First-principles data

| Formula | Symmetry | System | Theory | Result |
|---|---|---|---|---|
| Al6Cu3Sr2(10-10) surface | P-62m | 13.4 Å thick layer | r2SCAN | mean distance to the nearest neighbour 2.586 Å; distance between the film's outermost nuclei 11.29 Å; shortest distance between two atoms 2.334 Å |
| Ta2PtAl3 | R-3m | neutral Pt vacancy, 24-atom cell, from the pure elements | PBEsol | defect formation energy 3.22 eV |